DFT results

Y2MnO2Se2 [P-4m2, #115] / r2SCAN / net magnetization: 0.00 Bohr magnetons per atom
Y2NbPt3Ge4 (yttrium niobium platinum germanide) [P-4m2, #115] / r2SCAN / net magnetization: 0.00 Bohr magnetons per atom